Crystal	Case	Theory	Remark	Ec (intrinsic, max. path slope, forward) [MV/cm]	Ec (intrinsic, max. path slope, backward) [MV/cm]
wurtzite AlN with Zn on 8.33% of the cation sites and Hf on 8.33% of the cation sites	(0001) film at +1% biaxial strain, one quasi-random Al40Zn4Hf4N48 cell, uniform polarization reversal through the layered hexagonal structure	r2SCAN	the same calculation in r2SCAN+rVV10 missed its lab check; real films switch at far lower fields	27.3	27.2
HfO2:(La,V) in the polar Pca2₁ phase, on 3.12% and 3.12% of cation sites respectively	stress-free, one quasi-random Hf30LaVO64 cell, uniform polarization reversal through the tetragonal structure	PBEsol	the same calculation in r2SCAN+rVV10 missed its lab check; the tetragonal structure is distorted; real films switch at far lower fields	17.7	13.4
polar orthorhombic (Pca21) HfO2 with Sc on 6.25% of the cation sites and compensating vacancies on 1.56% of the O sites	(111) film at -1% biaxial strain, one quasi-random Hf30Sc2O63 cell, uniform polarization reversal through the tetragonal structure	r2SCAN+rVV10	this method missed its lab check; real films switch at far lower fields	16.2	14.4
HfO2:(Sc,Mo) in the polar Pca2₁ phase, on 6.25% and 3.12% of cation sites respectively	stress-free, one quasi-random Hf29Sc2MoO64 cell, uniform polarization reversal through the tetragonal structure	r2SCAN+rVV10	this method missed its lab check; real films switch at far lower fields	16.0	15.9
GaN (wurtzite), Ca content 16.7% and Zr content 16.7% of cation sites	(0001) film at 0% biaxial strain, one quasi-random Ga32Ca8Zr8N48 cell, uniform polarization reversal through the layered hexagonal structure	LDA	the same calculation in r2SCAN+rVV10 missed its lab check; real films switch at far lower fields	24.4	25.9
polar orthorhombic (Pca21) ZrO2 with Mg on 6.25% of the cation sites and W on 6.25% of the cation sites	stress-free, one quasi-random Zr28Mg2W2O64 cell, uniform polarization reversal through the tetragonal structure	r2SCAN	the same calculation in r2SCAN+rVV10 missed its lab check; real films switch at far lower fields	6.4	5.4
HfO2:(Al,V) in the polar Pca2₁ phase, on 6.25% and 6.25% of cation sites respectively	stress-free, one quasi-random Hf28Al2V2O64 cell, uniform polarization reversal with oxygen crossing the cation planes, through Pbcm	PBEsol	the same calculation in r2SCAN+rVV10 missed its lab check; real films switch at far lower fields	12.5	13.8
wurtzite ZnO with La on 4.17% of the cation sites and compensating vacancies on 2.08% of the cation sites	stress-free, one quasi-random Zn45La2O48 cell, uniform polarization reversal through the layered hexagonal structure	PBEsol	the same calculation in r2SCAN+rVV10 missed its lab check; real films switch at far lower fields	19.0	19.6
wurtzite-type Zn0.67Mg0.33O substituted with lithium on 4.17% of the cation sites and compensating oxygen vacancies on 2.08% of the oxygen sites	stress-free, one quasi-random Zn30Mg16Li2O47 cell, uniform polarization reversal through the layered hexagonal structure	r2SCAN+rVV10	this method missed its lab check; real films switch at far lower fields	9.9	9.2
La-doped polar orthorhombic HfO2 (Pca2₁) with La on 6.25% of cation sites and charge-compensating vacancies on 1.56% of O sites	(001) film at -2% biaxial strain, one quasi-random Hf30La2O63 cell, uniform polarization reversal through the tetragonal structure	LDA	the same calculation in r2SCAN+rVV10 missed its lab check; the tetragonal structure is distorted; real films switch at far lower fields	22.4	11.8
Sr-doped polar orthorhombic HfO2 (Pca2₁) with Sr on 6.25% of cation sites and charge-compensating vacancies on 3.12% of O sites	(111) film at 0% biaxial strain, one quasi-random Hf30Sr2O62 cell, uniform polarization reversal through the tetragonal structure	r2SCAN	the same calculation in r2SCAN+rVV10 missed its lab check; the tetragonal structure is distorted; real films switch at far lower fields	15.8	9.0
polar Pca2₁ phase of HfO2 with 6.25 cat.% Al and H on 3.12% of anion sites	stress-free, one quasi-random Hf30Al2O62H2 cell, uniform polarization reversal with the polar and spacer layers swapping roles	r2SCAN+rVV10	this method missed its lab check; another path to the same state is lower; real films switch at far lower fields	17.1	11.8